Computed values

* Zn₅SSe₃Te [R3m, No. 160], (112̄0) surface plane, 6.0 Å thick film: MACE-MPA-0 (machine-learned potential) surface energy γ 0.29 J/m²
* intermetallic WRh₃ [I4/mmm, No. 139], (100) surface plane, 3.8 Å thick film: SOGGA (remark: doubtful: it includes the strain energy of another functional's geometry) surface energy γ 3.09 J/m²
* YPt2Pd3 [R-3m], (0001) surface, 21.1 Å film: PET-OMAD-S (machine-learned potential) surface energy γ 1.42 J/m²
* iron hafnium silicide Fe₂HfSi₂ [Pbcm, No. 57], (010) surface plane, 10.4 Å thick film: r²SCAN (remark: doubtful: it includes the strain energy of another functional's geometry) surface energy γ 2.30 J/m²